Zn$_{2}$Au$_{2}$Mg$_{3}$ (110) (Cmmm), d$_{slab}$ = 11.9 Å | DFT (r2SCAN) | average nearest-neighbor distance 2.661 Å | slab thickness d between the centres of the outermost atoms 10.89 Å | minimum atomic pair distance r$_{min}$ 2.437 Å
Ga6Ge5 (R-3c), neutral Ga interstitial, 44-atom cell, Ga-rich | SCAN (remark: doubtful: it includes the strain energy of another functional's geometry) | E$_{form}$ 1.69 eV
ordered Hg$_{0.5}$Zn$_{0.5}$Te (I-42d) | SCAN+rVV10 | atomic volume 30.6 Å3/atom
CuZrSiP (P4/nmm) | DFT (PBEsol) (remark: doubtful) | density of electronic states g(E) within roughly 0.4 eV on either side of the Fermi level 0.175 states/eV per atom
Ga$_{2}$AgAu$_{5}$ (I4/mcm) | DFT (r2SCAN) | lattice constant a 7.076 Å | lattice parameter c 11.02 Å
NiPdLa$_{4}$ (101) (P4/mcc), d$_{slab}$ = 4.7 Å | hybrid DFT (HSE06) | electron work function 2.70 eV
Co$_{2}$Ta (Fd-3m) | HSE12 (remark: doubtful: the cells may be in different spin or electronic states, so their differences needn't come from the stated change) | density of electronic states g(E) within roughly 0.4 eV on either side of the Fermi level 0.617 states/eV per atom | spin polarization near E$_{F}$ 9.51 % | largest local magnetic moment (spin contribution) 1.937 μB
PdTi$_{10}$Sb$_{5}$ (C2), neutral point defect $\mathrm{Vac_{Ti}}$ (6-fold site), vs. pure elements, 32 atoms/cell | DFT (PBEsol) | E$_{form}$ 1.93 eV
PbSnS2 (P-3m1), (10-10) surface, 11.9 Å film | PET-OMat-S (machine-learned potential) (remark: doubtful: the cells may differ in a second way, such as a distortion that only some of them made, so their differences needn't come from the stated change) | surface energy per unit area 0.27 J/m²
In$_{2}$Pd$_{4}$La (101) (I4/mmm), d$_{slab}$ = 13.1 Å | DFT (r2SCAN) | electron work function 4.40 eV
ordered Mg$_{0.4}$Cd$_{0.6}$S$_{0.8}$Te$_{0.2}$ (R3m), neutral point defect $\mathrm{Cd_{Mg}}$ (next to 1 S and 3 Te), cell size N$_{atoms}$ = 40 | hybrid DFT (HSE06) | calculated widest gap in the density of states around E$_{F}$ 1.107 eV | calculated highest occupied to lowest unoccupied eigenvalue gap 1.107 eV
Ga$_{2}$CuPt$_{4}$La (R-3m) | r2SCAN+SOC | calculated energy band gap 0.00 eV
ordered ZnSn$_{0.25}$Si$_{0.25}$Ge$_{0.5}$P$_{2}$ (Cm) | PET-OMAD-S (machine-learned potential) | transverse sound velocity v$_{t}$ of the polycrystalline aggregate 2.982 km s⁻¹ | Debye temperature from elastic wave velocities 363.8 K
IrAsTe (P213), (001) surface, 6.2 Å film | hybrid DFT (HSE06) | calculated direct gap E$_{g}$,dir 0.977 eV
Mo$_{8}$Ti (I4/mmm), neutral point defect $\mathrm{H_{i}}$, titanium-rich, 27 atoms/cell | GAM (remark: doubtful: it includes the strain energy of another functional's geometry) | E$_{form}$ 0.43 eV
CoFe$_{5}$Mn$_{2}$ (R3m) | DFT (r2SCAN) (remark: without LO-TO splitting) | maximum zone-center phonon frequency (no LO-TO splitting) 299 cm⁻¹